r2SCAN meta-GGA run on rhombohedral Co1 Fe2 Mn2 in R3̄m, (101̄1)-oriented surface, film 8.4 angstroms in thickness (remark: doubtful: the cell isn't fully relaxed) finished: surface energy = -0.25 J m⁻²
HSE06+D3(BJ) run on rhombohedral Nb1 S2 in R3̄m finished: electronic DOS in a window of about ±0.4 eV centered on the Fermi energy = 0.443 states/eV per atom
r2SCAN+rVV10 run on monoclinic Cr3 Mn3 O8 in C2/m, neutral vacancy on the chromium sublattice (site 2 of 2), 28-atom supercell, referenced to the pure elements (remark: not the ground state; doubtful: it includes the strain energy of another functional's geometry) finished: formation enthalpy = 4.96 eV
HISS run on tetragonal Mn4 Nb5 Ru1 in P4/mmm, (110)-oriented surface, film 6.5 angstroms in thickness finished: magnetization M = 0.62 μB/atom
HISS run on triclinic Ca1 Cu11 Si1 in P1̄ finished: electronic DOS in a window of about ±0.4 eV centered on the Fermi energy = 0.219 states/eV per atom
r2SCAN+rVV10 run on orthorhombic Ni1 Si3 Sr2 in Pmm2, substitutional iron impurity at the nickel site, site fraction 1/4 finished: ΔE_sub = 1.13 eV
vdW-DF2 run on tetragonal Hf1 Pd6 Sc1 in P4/mmm, substitutional copper impurity at the palladium site (next to 8 Pd and 4 Sc), site fraction 1/24 (remark: doubtful) finished: electronic DOS in a window of about ±0.4 eV centered on the Fermi energy = 0.171 states/eV per atom
r2SCAN meta-GGA run on tetragonal Mg1 N4 Zr3 in I4/mmm, (100)-oriented surface, film 9.0 angstroms in thickness finished: surface energy = 1.44 J m⁻²
DFT-LDA run on cubic Mo1 O2 in Fm3̄m, (111)-oriented surface, film 8.5 angstroms in thickness finished: magnetization M = 0.63 μB/atom
HSE06 hybrid DFT run on rhombohedral In2 O6 Si1 Zn1 in R3̄, substitutional tin impurity at the silicon site, site fraction 1/4 (remark: doubtful: it includes the strain energy of another functional's geometry) finished: ΔE_sub = 3.81 eV
GGA-PBEsol run on monoclinic Hf2 Mo1 S8 Sn1 in C2/m, neutral tin-on-hafnium antisite, 24-atom supercell, referenced to the pure elements finished: formation enthalpy = 3.57 eV
DFT-LDA run on monoclinic Mg3 O7 Zn4 in C2/m, neutral vacancy on the zinc sublattice (site 2 of 2), supercell size: 28 atoms (remark: doubtful: the moment doesn't fit the electron count, so bands are partly filled on this k-mesh) finished: net spin magnetic moment per cell = 1.887 μB, highest spin magnetic moment among all atomic sites = 0.268 μB